Computed values

[PBE0-D3(BJ)//ωB97X-D3(BJ)] gaseous CoOCl⁺, quartet, cation of: chlorooxocobalt (remark: the doublet is spin-contaminated, so the true gap may differ much; a ground state's spin is unsure): E_elec(S = 1/2) − E_elec(S = 3/2) = 0.33 eV
[ωB97M-V//ωB97X-D3(BJ)] gaseous MoMeF2, name: difluoro(methyl)molybdenum (remark: the doublet is spin-contaminated, so the true gap may differ much): E_elec(S = 1/2) − E_elec(S = 3/2) = 0.52 eV
[ωB97M-V//ωB97X-D3(BJ)] gaseous IrCl4, name: iridium tetrachloride: E_elec(S = 1/2) − E_elec(S = 3/2) = 0.17 eV
[r2SCAN-D4//ωB97X-D3(BJ)] gaseous TiF(NH3), name: amminefluorotitanium (remark: a ground state's spin is unsure): E_elec(S = 1/2) − E_elec(S = 3/2) = 0.23 eV
[ωB97M-V//ωB97X-D3(BJ)] gaseous Mo(allyl)2⁺, quartet, cation of: bis(allyl)molybdenum: E_elec(S = 1/2) − E_elec(S = 3/2) = 0.19 eV
[B2GP-PLYP-D3(BJ)//ωB97X-D3(BJ)] gaseous Rh(O2CH)⁻, quartet, anion of: (formato)rhodium (remark: the doublet is spin-contaminated, so the true gap may differ much; a ground state's spin is unsure): E_elec(S = 1/2) − E_elec(S = 3/2) = 0.15 eV
[ωB97M-V//ωB97X-D3(BJ)] gaseous MnMe(CO)2⁻, quartet, anion of: dicarbonyl(methyl)manganese (remark: the doublet is spin-contaminated, so the true gap may differ much; spin-contaminated): E_elec(S = 1/2) − E_elec(S = 3/2) = 0.49 eV
[PBE0-D3(BJ)//ωB97X-D3(BJ)] gaseous RuCl3, name: ruthenium trichloride: E_elec(S = 1/2) − E_elec(S = 3/2) = 0.48 eV, relative electronic energy of the sextet (quartet = 0) = 0.31 eV
[ωB97M-V//ωB97X-D3(BJ)] gaseous Co(SiH3)⁻, quartet, anion of: (silyl)cobalt (remark: the doublet is spin-contaminated, so the true gap may differ much; a ground state's spin is unsure): E_elec(S = 1/2) − E_elec(S = 3/2) = 0.03 eV
[ωB97M-V//ωB97X-D3(BJ)] gaseous Ni(OH)2⁺, quartet, cation of: dihydroxonickel (remark: the doublet is spin-contaminated, so the true gap may differ much): E_elec(S = 1/2) − E_elec(S = 3/2) = 0.31 eV
[ωB97M-V//ωB97X-D3(BJ)] gaseous MoCp(OMe)⁺, quartet, cation of: (cyclopentadienyl)(methoxo)molybdenum (remark: the doublet is spin-contaminated, so the true gap may differ much): E_elec(S = 1/2) − E_elec(S = 3/2) = 0.41 eV
[ωB97M-V//ωB97X-D3(BJ)] gaseous MoCl3(PMe3), name: trichloro(trimethylphosphine)molybdenum (remark: a ground state's spin is unsure): E_elec(S = 1/2) − E_elec(S = 3/2) = 0.04 eV
[ωB97M-V//ωB97X-D3(BJ)] gaseous W(CO)2⁺, quartet, cation of: dicarbonyltungsten (remark: the doublet is spin-contaminated, so the true gap may differ much; a ground state's spin is unsure): E_elec(S = 1/2) − E_elec(S = 3/2) = 0.57 eV
[ωB97M-V//ωB97X-D3(BJ)] gaseous Co(OMe)⁻, quartet, anion of: methoxocobalt (remark: the doublet is spin-contaminated, so the true gap may differ much): E_elec(S = 1/2) − E_elec(S = 3/2) = 0.61 eV
[B2GP-PLYP-D3(BJ)//ωB97X-D3(BJ)] gaseous WCl3(OH)⁻, quartet, anion of: trichloro(hydroxo)tungsten (remark: the doublet is spin-contaminated, so the true gap may differ much): E_elec(S = 1/2) − E_elec(S = 3/2) = 0.30 eV
[ωB97M-V//ωB97X-D3(BJ)] gaseous RhF(NH2), name: amidofluororhodium (remark: a ground state's spin is unsure): E_elec(S = 1/2) − E_elec(S = 3/2) = 0.11 eV